DFT results

Formula & Symmetry & Theory & Remark & Energy of formation [eV per atom] \\
\hline
Ca4Ga8SnGe3 & I4/mmm & AM05 & doubtful: it includes the strain energy of another functional's geometry & -0.33 \\